Calculations on iron at the lanthanum position in hexagonal La2O3 (charge +2, spin 7/2, about Cs symmetry, nucleus: La with 7 O at 2.33 to 2.71 Å, 5.87 Å from the atom with the most spin, mean of 2 alike) with HSE06 (remark: hardly checked against measurements for such a metal; the isotropic part lacks core polarization) yield a lanthanum-139 principal hyperfine constant closest to zero of -2.28 MHz, a lanthanum-139 principal hyperfine constant A2 (second largest in magnitude) of -2.30 MHz and a lanthanum-139 principal hyperfine constant Azz (largest in magnitude) of 8.72 MHz.